Sr2PtNiO6 (R-3)
functional: SevenNet-l3i5 (machine-learned potential)
lowest optical phonon frequency at Γ (imaginary shown as negative): 60.55 cm⁻¹